Computed values

Within DSH, Ga2S2Te in I4_1md, tetragonal is found to have a theoretical electronic band gap of 3.49 eV.
Cs2CeI5Br in Cm was studied in DFT (PBEsol), where its formation energy equals -1.63 eV atom⁻¹.